DFT results

When an yttrium atom occupying a hafnium lattice site in polar orthorhombic HfO₂ (space group Pca2₁) (charge 0, spin 1/2, about C1 symmetry, nucleus: O with 3 Hf at 2.05 to 2.15 Å, 2.71 Å from the atom with the most spin) is calculated with r²SCAN on HSE06 geometries (remark: a lower, rearranged state exists; the defect's images may have set the spin's place; the electron may be partly the host's own), the quadrupole coupling eQVzz/h of ¹⁷O is 0.90 MHz and the net spin on the atom (in its Voronoi cell) is 0.054 electrons.